Within rVV10, W3S2Se4 [No. 156] (on the lattice of Pt3S2Se4) is found to have a lowest optical phonon at the zone centre (negative if imaginary) of 39.10 cm⁻¹.

Within PBEsol, HgCd3STe3 [No. 156] (-1.5% uniaxial strain along [11-20]) is found to have a lowest optical phonon at the zone centre (negative if imaginary) of 19.46 cm⁻¹.

L12 Rh3Nb (+3% biaxial strain in the (110) plane) was studied in PET-OMat-S (machine-learned potential), where its lowest optical phonon at the zone centre (negative if imaginary) equals 95.54 cm⁻¹.

MgCdZnS3 [R3m] (+2% uniaxial strain along [11-20], other dimensions held) was studied in PBEsol, where its lowest optical phonon at the zone centre (negative if imaginary) equals 44.99 cm⁻¹, its mean electronic relative permittivity equals 5.430 and its long-wavelength refractive index (mean over directions) equals 2.330.

Within HSEsol, Sn2PtNi [No. 164] is found to have a lowest optical phonon at the zone centre (negative if imaginary) of 128.1 cm⁻¹.

Mn2MgO8 [No. 164] was studied in optB88-vdW, where its lowest optical phonon at the zone centre (negative if imaginary) equals -51.79 cm⁻¹.

VTaNb [No. 74] was studied in MACE-MPA-0 (machine-learned potential), where its lowest optical phonon at the zone centre (negative if imaginary) equals 88.38 cm⁻¹.

Within PBEsol, ordered ZnS0.25Se0.75 [No. 156] (at 4.5 GPa) is found to have a lowest optical phonon at the zone centre (negative if imaginary) of 39.87 cm⁻¹.

Within PBEsol, PdNa2C2 [No. 164] (-2.4% uniaxial strain along [0001]) is found to have a lowest optical phonon at the zone centre (negative if imaginary) of 85.65 cm⁻¹.

Within PBEsol, BiAgRb2 [No. 63] is found to have a lowest optical phonon at the zone centre (negative if imaginary) of 26.01 cm⁻¹.

L21 AlFe2Ta was studied in PBEsol, where its lowest optical phonon at the zone centre (negative if imaginary) equals 215.5 cm⁻¹, its mean lattice thermal conductivity at 300 K equals 30.63 W/(m K) and its mean lattice thermal conductivity at 300 K with a single isotope of each element equals 30.95 W/(m K).

Within PET-OMAD-S (machine-learned potential), Sc3Ag2Zn3 [P-62m] is found to have a lowest optical phonon at the zone centre (negative if imaginary) of 35.45 cm⁻¹.

Au5Ni [No. 65] was studied in r²SCAN, where its lowest optical phonon at the zone centre (negative if imaginary) equals 65.15 cm⁻¹.

Within PBEsol, V2GaInO8 [No. 12] is found to have a lowest optical phonon at the zone centre (negative if imaginary) of 121.7 cm⁻¹.

LiAg9 [No. 123] (on the lattice of Ag9Cu) was studied in PBEsol, where its lowest optical phonon at the zone centre (negative if imaginary) equals 34.26 cm⁻¹.

Within PET-OMat-S (machine-learned potential), Ti3Co2Cu3 [P-62m] is found to have a lowest optical phonon at the zone centre (negative if imaginary) of 105.5 cm⁻¹.

Ta3MoGa2C2 [P3m1] was studied in MACE-MPA-0 (machine-learned potential), where its lowest optical phonon at the zone centre (negative if imaginary) equals 60.35 cm⁻¹.

TiCoAl5 [P4/mmm] was studied in HSE06, where its lowest optical phonon at the zone centre (negative if imaginary) equals 195.1 cm⁻¹.

AlGa4Ni6Si [No. 139] was studied in r²SCAN, where its lowest optical phonon at the zone centre (negative if imaginary) equals 99.45 cm⁻¹.

B2AsN [No. 115] (+0.5% biaxial strain in the (001) plane) was studied in GFN1-xTB (tight binding), where its lowest optical phonon at the zone centre (negative if imaginary) equals 306.7 cm⁻¹.

Within HSE06, GaZn3Ba2 [No. 25] is found to have a lowest optical phonon at the zone centre (negative if imaginary) of 50.85 cm⁻¹.

Within r²SCAN, Co2ZrLaGe2 [No. 164] is found to have a lowest optical phonon at the zone centre (negative if imaginary) of 101.3 cm⁻¹.

Within r²SCAN, In3GaSbAs3 [Amm2] is found to have a lowest optical phonon at the zone centre (negative if imaginary) of 43.30 cm⁻¹.

Within LDA, SnHfSSe3 [No. 8] is found to have a lowest optical phonon at the zone centre (negative if imaginary) of 23.11 cm⁻¹.

ScLuLa6O2 [No. 225] (+1% biaxial strain in the (001) plane, other dimensions held) was studied in HSE06, where its lowest optical phonon at the zone centre (negative if imaginary) equals 46.89 cm⁻¹.

Within PBEsol, orthorhombic bismuth metasilicate [No. 36] (-1% uniaxial strain along [100]) is found to have a lowest optical phonon at the zone centre (negative if imaginary) of 61.15 cm⁻¹, a mean electronic relative permittivity of 5.032 and a long-wavelength refractive index (mean over directions) of 2.243.

Within PBEsol, TiW2SiC4 [No. 156] is found to have a lowest optical phonon at the zone centre (negative if imaginary) of 62.63 cm⁻¹.

Within PET-OMat-S (machine-learned potential), Cu2PdCoN [No. 123] (-3% biaxial strain in the (001) plane) is found to have a lowest optical phonon at the zone centre (negative if imaginary) of 133.9 cm⁻¹.

Within HSE06, Sc2Te [No. 139] (+3% biaxial strain in the (001) plane, other dimensions held) is found to have a lowest optical phonon at the zone centre (negative if imaginary) of 84.53 cm⁻¹.

PbSr3Se4 [No. 47] was studied in PET-OMat-S (machine-learned potential), where its lowest optical phonon at the zone centre (negative if imaginary) equals 14.78 cm⁻¹.

CrHf2N3 [No. 71] (+1.5% biaxial strain in the (001) plane, other dimensions held) was studied in r²SCAN, where its lowest optical phonon at the zone centre (negative if imaginary) equals 126.4 cm⁻¹.

Within LDA, Sn2SSe2Te [No. 156] (remark: doubtful: it relaxed to a cell whose proportions differ from the given one's by over 8%) is found to have a lowest optical phonon at the zone centre (negative if imaginary) of 36.34 cm⁻¹.